Within ωB97M(2)//PBE0-D3(BJ), the gas-phase reaction Sn(OMe)4 + NH3 → Sn(NH2)(OMe)3 + MeOH (remark: not checked against measurements; the saddle lies below the separated products; the reactants first form a complex; the barrier from the reactants' complex may be much higher) is found to have an enthalpy of activation at 298 K (one step, relative to separated reactants) of 3.2 kJ mol⁻¹. the abstraction TiBr4(g) + H(g) → TiBr3(g) + HBr(g) was studied in PBE0-D3(BJ)//ωB97X-D3(BJ) (remark: the same calculation in ωB97M-V missed its lab check on activation energies), where its doublet TS enthalpy relative to isolated reactants (T = 298 K) equals 9.1 kJ mol⁻¹. the abstraction WCl6(g) + H(g) → WCl5(g) + HCl(g) was studied in r²SCAN-D4//ωB97X-D3(BJ) (remark: the same calculation in ωB97M-V missed its lab check on activation energies; a lower saddle may exist; strong spin-orbit coupling is left out), where its doublet TS enthalpy relative to isolated reactants (T = 298 K) equals -15.0 kJ mol⁻¹. Within ωB97M-V//PBE0-D3(BJ), the gas-phase reaction MoCl4(PMe3)2 + H2 → MoHCl3(PMe3)2 + HCl (remark: not checked against measurements; oxidative addition wasn't searched) is found to have an enthalpy of activation at 298 K (one step, relative to separated reactants) of 99.4 kJ mol⁻¹, a G_TS − ΣG(separated reactants) at 298 K and 1 bar, one step of 136 kJ mol⁻¹, a G_TS − ΣG(separated reactants) at 500 K and 1 bar, one step of 161 kJ mol⁻¹ and a G_TS − ΣG(separated reactants) at 700 K and 1 bar, one step of 187 kJ mol⁻¹.